First-principles data

1. Bi1 Ti2 Zr1 (space group P4₂/mmc): r2SCAN+rVV10 volume 20.1 Å³/atom
2. spinel CoFe₂O₄, temperature: 300: r2SCAN+U share of the heat-carrying phonons' scattering that is by four-phonon collisions at 300 K by the Boltzmann equation in r2SCAN+U 4.7 %, free path beyond which half of the heat is carried at 300 K by the Boltzmann equation in r2SCAN+U 165.8 nm
3. Al2SbSe4 (space group P4/nnc): r2SCAN+rVV10 lattice thermal conductivity along a at 300 K by the Boltzmann equation in r2SCAN 2.17 W/(m K), lattice thermal conductivity along b at 300 K by the Boltzmann equation in r2SCAN 2.17 W/(m K), lattice thermal conductivity along c at 300 K by the Boltzmann equation in r2SCAN 4.33 W/(m K), free path beyond which half of the heat is carried at 300 K by the Boltzmann equation in r2SCAN 64.3 nm, mean lattice thermal conductivity with one isotope of each element at 300 K by the Boltzmann equation in r2SCAN 2.94 W/(m K), share of the heat-carrying phonons' scattering that is by four-phonon collisions at 300 K by the Boltzmann equation in r2SCAN 5.9 %
4. FeB-type YPt (space group Pnma): DFT (r2SCAN) calculated band gap 0.00 eV
5. Ba1 O3 Zn2 (space group Immm): HSE06, on the structure from r2SCAN, of the electrons alone, at long wavelengths birefringence in HSE06 0.004, refractive index in HSE06 2.019
6. chalcopyrite CuBSe₂, gap: HSE06, wavelength: 589, thickness: 500: r2SCAN+rVV10 with independent particles and HSE06's gap, where absorption reaches 1 per μm (remark: 0.71 eV above the gap) photon energy at which absorption reaches 1 per μm 3.07 eV
7. Al1 Cu2 Ga1 O4 (space group P-3m1), temperature: 300: Boltzmann equation in PBEsol mean lattice thermal conductivity at 300 K by the Boltzmann equation in PBEsol 36.53 W/(m K), lattice thermal conductivity in its worst direction at 300 K by the Boltzmann equation in PBEsol 30.36 W/(m K), ratio of the best direction's lattice thermal conductivity to the worst's at 300 K by the Boltzmann equation in PBEsol 1.61, mean width of the phonons, as a share of their frequency, at 300 K by the Boltzmann equation in PBEsol 1.90 %, share of the lattice thermal conductivity that is tunnelling between modes at 300 K by the Boltzmann equation in PBEsol 1.00 %
8. Al1 Ge1 Se1 (space group R-3m): G0W0@r2SCAN, with spin-orbit coupling where it matters, at 300 K density-of-states mass of the holes by G0W0 0.67 mₑ